First-principles data

rMGGAC run on CuLaMg2 (F-43m) finished: D(E) averaged from about 0.2 eV below to about 0.2 eV above EF = 0.460 states/eV per atom, mean magnitude of the group velocity on the Fermi surface = 3.409 10⁵ m/s
DFT (PBEsol) run on epsilon-dititanium nitride (P4_2/mnm), ε_biax = -2% in the (110) plane finished: D(E) averaged from about 0.2 eV below to about 0.2 eV above EF = 0.467 states/eV per atom, strain-induced change in total energy = 16.21 meV/atom, average in-plane stress (tensile positive) = -11.17 GPa
r2SCAN meta-GGA run on Ni5V (Cmmm) finished: D(E) averaged from about 0.2 eV below to about 0.2 eV above EF = 1.073 states/eV per atom
r2SCAN meta-GGA run on TaHf2CN2 (I4/mmm) finished: D(E) averaged from about 0.2 eV below to about 0.2 eV above EF = 0.255 states/eV per atom, unscreened plasma energy averaged over polarisation directions = 7.272 eV, free-carrier plasma energy in the ab plane = 8.538 eV, c-axis Drude plasma frequency = 3.585 eV, ⟨ρλ⟩ (orientational average) = 9.130 10⁻¹⁶ Ω m², ρ0λ within the basal plane = 6.828 10⁻¹⁶ Ω m²